Task: estimate the DD-PBE0 on HSE06 geometries result for vanadium (V, which isn't a vacancy) on Si's site next to interstitial H in 4H-SiC (P63mc) (4H polytype, charge +1, spin 1/2, on the quasi-cubic site of Si, about C1 symmetry, nucleus: V with 1 H at 1.85 Å, 4 C at 1.89 to 2.19 Å and 3 Si at 2.55 to 2.62 Å, part of the defect and with the most spin) (remark: not checked against measurements).
Answer: ⁵¹V nuclear quadrupole coupling constant (NQCC) -8.23 MHz